Calculated properties

| Compound | Theory | Remark | Result |
|---|---|---|---|
| cubic PbS (100) contacted by rhombohedral Bi (011̄2) | r²SCAN+rVV10 with HSE06 band edges | this method failed a lab check: a barrier's change between two metals on one substrate | electron Schottky barrier -0.05 eV |
| trigonal Ge₂As₂Te₅ (0001) on an orthorhombic TlI (010) substrate | r²SCAN+rVV10 with HSE06 band edges | this method missed its lab check | conduction band offset ΔEc (positive if lower in TlI) -0.90 eV |